crystal; system; theory; remark; initial-state ΔBE(O 1s) vs. the O mean in the defect-free film [eV]; initial-state contribution to the O 1s binding energy shift, referenced to the same atom with no defect present [eV]
amorphous In-Ga-Zn oxide (In:Ga:Zn = 2:3:1); "O atom (bonded to 2 In and 1 Ga; to 3 In and 1 Ga without the defect; 3.42 Å from the defect) at interstitial H (charge -1; as a hydroxyl; nearest metals Zn at 2.4 Å, Ga at 2.6 Å, In at 2.7 Å, In at 2.8 Å and Ga at 3.0 Å)"; DFT (r2SCAN); "not checked against measurements; a learned potential made the glass; it may ionize in a larger cell; metals trap two of the electrons, and in HSE06 such forms are almost never as stable as charge +1; without the cell's charged background, about 0.2 eV higher per unit of positive charge; with the core hole its sign may differ"; -0.44; -0.09
a-InGaZnO (In:Ga:Zn = 5:1:3); "O atom (bonded to 2 In and 2 Zn; 2.72 Å from the defect) at an O vacancy holding two H (charge 0; as two H on metals; the missing O was bonded to 2 In, 1 Ga and 1 Zn; nearest metals Zn at 2.1 Å, Ga at 2.1 Å, In at 2.2 Å, In at 2.3 Å and In at 3.4 Å)"; DFT (r2SCAN); "not checked against measurements; a learned potential made the glass; with the core hole its sign may differ"; -0.27; 0.16
amorphous In-Ga-Zn oxide (In:Ga:Zn = 1:3:6); "O atom (bonded to 1 In, 1 Ga and 2 Zn; 2.70 Å from the defect) at interstitial H (charge -1; as H on metal; nearest metals Zn at 1.7 Å, Ga at 1.9 Å, Ga at 2.8 Å, In at 2.8 Å and Zn at 2.9 Å)"; DFT (r2SCAN); "not checked against measurements; a learned potential made the glass; usually not the lowest form at this charge; without the cell's charged background, about 0.2 eV higher per unit of positive charge; with the core hole its sign may differ"; -0.08; -0.18
amorphous gallium-zinc oxide (2:1 Ga:Zn); "O atom (bonded to 1 Ga and 3 Zn; 3.76 Å from the defect) at interstitial H (charge -1; as H on metal; nearest metals Ga at 1.5 Å, Ga at 3.3 Å, Zn at 3.3 Å, Ga at 3.3 Å and Ga at 3.4 Å)"; DFT (r2SCAN); "not checked against measurements; a learned potential made the glass; usually not the lowest form at this charge; includes a lasting rearrangement of the glass; without the cell's charged background, about 0.2 eV higher per unit of positive charge; with the core hole its sign may differ"; 0.03; 0.20
amorphous In-Ga oxide (In:Ga = 1:2); "O atom (bonded to 2 Ga; to 1 In and 2 Ga without the defect; 3.69 Å from the defect) at an O vacancy holding one H (charge +1; as H on metal; the missing O was bonded to 2 In and 1 Ga; nearest metals Ga at 1.9 Å, In at 2.7 Å, Ga at 3.0 Å, Ga at 3.2 Å and In at 3.2 Å)"; DFT (r2SCAN); "not checked against measurements; a learned potential made the glass; without the cell's charged background, about 0.2 eV higher per unit of positive charge; with the core hole its sign may differ"; -0.08; -0.40
InGaZnO4 in the amorphous phase; "O atom (bonded to 1 In, 2 Ga and 1 Zn; 3.38 Å from the defect) at an O vacancy with one H 4.1 Å away (charge -1; as H on metal; the missing O was bonded to 2 Ga and 1 Zn; the metals nearest to the vacant site are In at 2.0 Å, In at 2.1 Å, In at 2.4 Å, Ga at 2.8 Å and Ga at 3.5 Å)"; DFT (r2SCAN); "not checked against measurements; a learned potential made the glass; it may ionize in a larger cell; metals trap two of the electrons, and in HSE06 such forms are almost never as stable as charge +1; without the cell's charged background, about 0.2 eV higher per unit of positive charge; with the core hole its sign may differ"; 0.49; -0.27
amorphous Ga2O3; "O atom (bonded to 3 Ga; 3.09 Å from the defect) at an O vacancy holding two H (charge 0; as two H on metals; the missing O was bonded to 3 Ga; nearest metals Ga at 1.7 Å, Ga at 2.1 Å, Ga at 2.9 Å, Ga at 3.2 Å and Ga at 3.5 Å)"; DFT (r2SCAN); "not checked against measurements; a learned potential made the glass; with the core hole its sign may differ"; -0.06; 0.05
amorphous indium-gallium oxide (1:5 In:Ga); "O atom (bonded to 1 In and 2 Ga; 3.93 Å from the defect) at an O vacancy (charge +2; the missing O was bonded to 3 Ga; nearest metals Ga at 2.2 Å, Ga at 2.3 Å, Ga at 2.3 Å, Ga at 3.4 Å and In at 3.4 Å)"; DFT (r2SCAN); "not checked against measurements; a learned potential made the glass; without the cell's charged background, about 0.2 eV higher per unit of positive charge; with the core hole its sign may differ"; -0.26; 0.02